Computed values

When the boron self-interstitial (Bᵢ) in BN [F4̄3m] (overall spin moment 1 μB when the defect charge is +2, 0 μB when it is +1) is calculated with HSE06 (remark: one charge is never the lowest (negative U); such values missed their lab check), the reorganisation energy λ for q = +2, starting at the q = +1 equilibrium geometry is 1.23 eV and the reorganisation energy λ for q = +1, starting at the q = +2 equilibrium geometry is 2.65 eV. We ran HSE06 on Si on Al's site next to a vacancy of N in wurtzite AlN [P63mc] (net spin 1 μB at charge -1 and 0 μB at charge -2, in a metastable form at charge -1) (remark: one charge is never the lowest (negative U); such values missed their lab check) and found that its reorganisation energy λ for q = -1, starting at the q = -2 equilibrium geometry is 1.07 eV, its Huang–Rhys factor on the q = -1 potential energy surface, starting from the q = -2 structure is 22, its energy of the effective phonon mode at charge -1, 1D configuration coordinate for the -1/-2 transition is 44 meV, its reorganisation energy λ for q = -2, starting at the q = -1 equilibrium geometry is 0.92 eV, its Huang–Rhys factor on the q = -2 potential energy surface, starting from the q = -1 structure is 22 and its energy of the effective phonon mode at charge -2, 1D configuration coordinate for the -1/-2 transition is 36 meV. We ran HISS on Ga on Si's site next to a vacancy of Si in 4H-SiC [P63mc] (on the hexagonal site of Si and the hexagonal site of Si, net spin 1 μB at charge 0 and 2 μB at charge -1, in a metastable form at charge -1) (remark: the same atoms are lower as another defect; may be a broken-symmetry spin state; the spin is unsure; the pair isn't bound at some charges; such values missed their lab check) and found that its reorganisation energy λ for q = 0, starting at the q = -1 equilibrium geometry is 0.35 eV, its Huang–Rhys factor on the q = 0 potential energy surface, starting from the q = -1 structure is 6.0, its energy of the effective phonon mode at charge 0, 1D configuration coordinate for the 0/-1 transition is 50 meV, its reorganisation energy λ for q = -1, starting at the q = 0 equilibrium geometry is 0.40 eV, its Huang–Rhys factor on the q = -1 potential energy surface, starting from the q = 0 structure is 6.8 and its energy of the effective phonon mode at charge -1, 1D configuration coordinate for the 0/-1 transition is 52 meV. When the barium–tantalum complex (BaHf–TaHf) in monoclinic HfO₂ [P2₁/c] (overall spin moment 1 μB when the defect charge is -2, 2 μB when it is -3) is calculated with HSE06 (remark: the spin is unsure; the pair isn't bound at some charges; such values missed their lab check), the reorganisation energy λ for q = -2, starting at the q = -3 equilibrium geometry is 0.82 eV, the Huang–Rhys factor on the q = -2 potential energy surface, starting from the q = -3 structure is 18, the energy of the effective phonon mode at charge -2, 1D configuration coordinate for the -2/-3 transition is 37 meV and the energy of the effective phonon mode at charge -3, 1D configuration coordinate for the -2/-3 transition is 35 meV. We ran r2SCAN on the aluminum–nickel complex (Al_{Si}–Niᵢ) in diamond cubic Si [Fd3̄m] (overall spin moment 1 μB when the defect charge is 0, 0 μB when it is -1) (remark: such values missed their lab check) and found that its reorganisation energy λ for q = 0, starting at the q = -1 equilibrium geometry is 0.09 eV, its Huang–Rhys factor on the q = 0 potential energy surface, starting from the q = -1 structure is 8.8, its energy of the effective phonon mode at charge 0, 1D configuration coordinate for the 0/-1 transition is 10 meV, its reorganisation energy λ for q = -1, starting at the q = 0 equilibrium geometry is 0.09 eV, its Huang–Rhys factor on the q = -1 potential energy surface, starting from the q = 0 structure is 8.7 and its energy of the effective phonon mode at charge -1, 1D configuration coordinate for the 0/-1 transition is 11 meV. When the fluorine–vacancy complex (FO–VGa) in β-Ga₂O₃ [C2/m] (with the Ga site 4-coordinated by O (⟨d⟩ = 1.84 Å) and the O site 3-coordinated by Ga (⟨d⟩ = 1.91 Å), net spin moment 2 μ_B at q = 0, 1 μ_B at q = -1) is calculated with HISS (remark: such values missed their lab check), the reorganisation energy λ for q = 0, starting at the q = -1 equilibrium geometry is 1.35 eV, the Huang–Rhys factor on the q = 0 potential energy surface, starting from the q = -1 structure is 34, the energy of the effective phonon mode at charge 0, 1D configuration coordinate for the 0/-1 transition is 35 meV, the reorganisation energy λ for q = -1, starting at the q = 0 equilibrium geometry is 1.65 eV, the Huang–Rhys factor on the q = -1 potential energy surface, starting from the q = 0 structure is 39 and the energy of the effective phonon mode at charge -1, 1D configuration coordinate for the 0/-1 transition is 39 meV. When Bi on Zn's site in wurtzite ZnO [P63mc] (net spin 1 μB at charge +2 and 0 μB at charge +1) is calculated with r2SCAN (remark: one charge would lose its carrier to a band; from an extrapolated curve; such values missed their lab check), the reorganisation energy λ for q = +2, starting at the q = +1 equilibrium geometry is 0.48 eV and the Huang–Rhys factor on the q = +2 potential energy surface, starting from the q = +1 structure is 11. We ran HSE06 on Be on Zr's site in monoclinic ZrO2 [P21/c] (net spin 0 μB at charge 0 and 1 μB at charge -1, in a metastable form at charge 0) (remark: it has rearranged away from the named sites; the same atoms are lower as another defect; one charge is never the lowest (negative U); from an extrapolated curve; such values missed their lab check) and found that its reorganisation energy λ for q = 0, starting at the q = -1 equilibrium geometry is 2.60 eV, its Huang–Rhys factor on the q = 0 potential energy surface, starting from the q = -1 structure is 42, its reorganisation energy λ for q = -1, starting at the q = 0 equilibrium geometry is 4.33 eV and its Huang–Rhys factor on the q = -1 potential energy surface, starting from the q = 0 structure is 110.